MgZnO2 (Pmmn), (100) surface, 7.6 Å film by PBE -> mean nearest-neighbour distance 2.060 Å, film thickness (nucleus to nucleus) 6.100 Å, minimum nearest-neighbour distance 2.003 Å
CuI (copper iodide) (P3m1), free-standing 2D crystal, 1L by r²SCAN+D3(BJ) -> mean nearest-neighbour distance 2.581 Å, distance between the outermost atomic planes 3.816 Å, a-axis length 4.104 Å